tetragonal Sr2ZrSnO6 in #87 was studied in PBEsol, where its lattice parameter a equals 5.720 Å, its unit-cell edge length c equals 8.258 Å, its mass density equals 5.915 g/cc, its mean nearest-neighbour distance equals 2.169 Å, its shortest Sn–neighbor distance in the first coordination shell equals 2.058 Å and its maximum first-shell Sn–neighbour separation r_max equals 2.062 Å.
Within PBE, tetragonal PbMg4Se5 in #139 (P = 3 GPa) is found to have a lattice parameter a of 3.996 Å, a unit-cell edge length c of 27.59 Å, a mass density of 5.271 g/cc, a mean nearest-neighbour distance of 2.689 Å and a mean distance between the magnesium site and the 6 closest atoms of 2.788 Å.